Simulation summary

| crystal | case | method | remark | result |
|---|---|---|---|---|
| stepped Si(001)-(2×1) with rebonded SB steps, H-terminated except at the reaction site | reaction SiH3Cl(g) → SiH2Cl* + H* (dissociative adsorption) at the two atoms of the upper terrace's last dimer (bare Si and bare Si), 4.73 nm² surface cell | HSE06-D3(BJ)//r²SCAN+rVV10 | r2SCAN+rVV10 missed its lab check on barriers | E<sub>a</sub> from the adsorbed state 0.26 eV; TS energy vs. separated reactants -0.17 eV; energy barrier of the reverse step 2.23 eV; overall energy barrier (largest rise from any state to a later one) 0.26 eV |
| α-cristobalite SiO2(101) with 4.9 single silanols per nm² | reaction Zn-O-H* + LaCp3 → Zn-O-La(C5H5)2* + CpH (next cycle's ligand exchange; following O-H* + ZnMe2 → O-ZnMe* + CH4 and then O-ZnMe* + H2O → O-Zn(OH)* + CH4; the grafted Zn is bonded to one O and one OH of the surface), 1.63 nm² cell | HSE06-D3(BJ)//r²SCAN+rVV10 | r2SCAN+rVV10 missed its lab check on barriers; other bonds change too | activation energy E<sub>a</sub> measured from the adsorbed state 0.49 eV; energy of the transition state with respect to the infinitely separated reactants -1.18 eV; ΔE‡_rev (adsorbed products → TS) 0.64 eV; overall ΔE‡ including the desorption step (greatest rise from any state to any that follows it) 0.71 eV |
| amorphous Si<sub>3</sub>N<sub>4</sub> surface with 4.3 F/nm² and 4.3 NH/nm² | etch step H(g) → H (on the site's neighbour N), with none of the surface's bonds parted (the first reaction of H• near the Si-N back bond (to *NH) of (*N)2(*NH)SiF), near the site: one N that starts bonded to H at 1.01, Si at 1.69 and Si at 1.71 Å, 1.16 nm² cell | r²SCAN+rVV10 | this method missed its lab check on barriers; another bond may react more easily; its edge-sharing tetrahedra may be unusually reactive; one patch of a glass that a learned potential made; one site of one small amorphous model; semilocal DFT tends to lower or remove radicals' barriers; the surface is metastable, as it has a lower form | E<sub>a</sub> (from the adsorbed state) 0.75 eV; E<sub>TS</sub> (relative to separated reactants) 0.64 eV; E<sub>a</sub> (reverse) 1.40 eV; overall energy barrier (largest rise from any state to a later one) 0.75 eV |
| otherwise hydrogen-terminated Ge(001) 2x1 surface | reaction Si3H8(g) → Si3H7* + H* (dissociative adsorption) at the two atoms of one dimer (bare Ge and bare Ge), 2.56 nm² surface cell | rev-vdW-DF2//r²SCAN+rVV10 | r2SCAN+rVV10 missed its lab check on barriers | E<sub>a</sub> from the adsorbed state 0.55 eV; TS energy vs. separated reactants -0.01 eV; energy barrier of the reverse step 1.56 eV; overall energy barrier (largest rise from any state to a later one) 0.55 eV |
| α-Al<sub>2</sub>O<sub>3</sub>(0001) hydroxylated to 15.3 bridging OH/nm² | reaction O-H* + (O)2Si(OEt)2* → (O)3Si(OEt)* + EtOH (later ligand exchange; following O-H* + Si(OEt)4 → O-Si(OEt)3* + EtOH and then O-H* + O-Si(OEt)3* → (O)2Si(OEt)2* + EtOH; the grafted Si is bonded to two O of the surface), 1.37 nm² supercell | rev-vdW-DF2//r²SCAN+rVV10 | r2SCAN+rVV10 missed its lab check on barriers | reaction barrier 1.11 eV; ΔE‡_rev (adsorbed products → TS) 0.58 eV |